DFT results

ScHfP<sub>2</sub> (10-10) surface (R-3m), 6.4 Å film / optB88-vdW / WF 4.3 eV
MgTiAu<sub>4</sub>, (010) surface slab, about 9 Å thick ({001} on the underlying tetragonal axes), with Hg for the outermost Au / WC / WF 3.0 eV
Y<sub>5</sub>Bi<sub>4</sub>Te (110) surface (I4/m), 13.9 Å film / DFT (r2SCAN) / WF 3.5 eV
IrB, (100) film, about 8 Å thick, with Rh for the outermost Ir / DFT (PBEsol) / WF 5.1 eV
Ag3Cu (P4/nmm), (100) surface, 5.7 Å film / r2SCAN+SOC / WF 4.2 eV
Mg<sub>3</sub>Au<sub>2</sub>Ag<sub>2</sub> (0001) surface (R-3m), 13.4 Å film / DFT (LDA) (remark: doubtful) / WF 3.9 eV
NiPt, (001) surface slab, about 8 Å thick, with Co for the outermost Ni / GAM / WF 4.9 eV
LaPdSb2, (100) film, about 9 Å thick, with As for the outermost Sb / DFT (r2SCAN) / WF 3.7 eV